NbScO4 in P-4m2 by DFT-PBE => mean atomic volume 10.8 Å³ per atom